Computed values

DFT-r2SCAN run on zinc-blende CdS (110) surface in F-43m finished: surface energy σ = 0.46 J m⁻²
r2SCAN+rVV10 run on HgZn3S4 (102) surface in I-42m finished: ionization energy = 6.20 eV
DFT-r2SCAN run on SrAlTaO5 in C2/c finished: modulus of elasticity in shear = 64 GPa, Young's modulus (Y) = 164 GPa
r2SCAN+rVV10 run on Cd7ZnTe8 in F-43m, interstitial Fe (remark: with one Cd atom pushed out of its site) finished: ΔV on adding one Fe atom = 0.3 Å3
the study of a defect in HSE06 (with r2SCAN's lattice and size correction) run on monoclinic ZrO2, interstitial Co finished: donor level below the CBM (HSE06) = 0.84 eV, defect acceptor ionization energy E_A − E_V calculated with HSE06 = 4.94 eV, ionisation energy of the defect's deepest level with respect to the nearer band edge (HSE06) = 2.19 eV
DFT-r2SCAN run on Ti2MoGe2 in P4/mbm finished: K_0 = 169 GPa
DFT-r2SCAN run on TiAl2 in I41/amd finished: net magnetic moment μ = 0.00 Bohr magnetons per atom
r2SCAN+rVV10 run on Ag2TeSe3 (131) surface in Cc finished: surface energy σ = 0.47 J m⁻²